Simulation summary

At the r2SCAN level, Cu₂Pd₄La₃ in C2/m, #12 shows a volume of 21.9 Å³ per atom.